DFT results

formula  symmetry  case  functional  calculated smallest direct gap [eV]
NaC₂Se₂  C2/m, no. 12  -  DD-RSH-CAM  2.055
Sn₂CaS₃  P3̄m1, no. 164  -  B3PW91  1.304
Mg3Ga2O6  R3m  -  LDA  2.552
MgCa₂Se₃  P3̄m1, no. 164  on the lattice of Ca2MgS3  MN12-SX  4.056